{"formula": "tetragonal CuZnAuSiTe4 (102) surface", "sg": "I-4", "xc": "r2SCAN+rVV10", "surface energy per unit area [J/m^2]": 0.4}
{"formula": "triclinic silver zirconium fluoride (AgZrF6)", "sg": "P-1", "xc": "r2SCAN", "density [g/cm^3]": 4.20, "decomposition energy (negative if stable) [meV/atom]": 70, "E_coh per atom [eV/atom]": 4.69}
{"formula": "Ba5Pa3O12", "sg": "P-62m", "xc": "r2SCAN", "remark": "the magnetic order is undecided", "magnetic moment [μ_B/atom]": 0.1}
{"formula": "orthorhombic intermetallic Mg5VRh6", "sg": "Cmmm", "xc": "r2SCAN", "magnetic moment [μ_B/atom]": 0.0}